Computed values

| Compound | Case | Method | Remark | out-of-plane IR intensity per cell [km/mol] |
|---|---|---|---|---|
| (101) surface of α-cristobalite SiO2 with 4.9 Q³ silanols/nm² | band of the Si-O stretch of O bonded to B and Si (mixed with the B-Cl stretch of Cl bonded to B; one mode per cell) at the reacting site after the step O-SiMe3* + BCl3 → O-BCl2* + SiMe3Cl (earlier: SiMe3(NMe2) binds at O-H and loses NMe2 as HNMe2), in-plane cell area of 1.6 nm² | r2SCAN+rVV10 | not checked against measurements; the product may have lower forms | 0.6 |